Computed values

| Compound | Space group | Method | Energy of formation [eV per atom] | lab value |
|---|---|---|---|---|
| inverse spinel Mg2TiO4 | Imma | r2SCAN+rVV10 | -3.18 | Mg2TiO4 (Fd-3m): formation enthalpy -2164 kJ/mol (298 K) |
| KLuF₄ | P4/mmm | r²SCAN | -3.94 | - |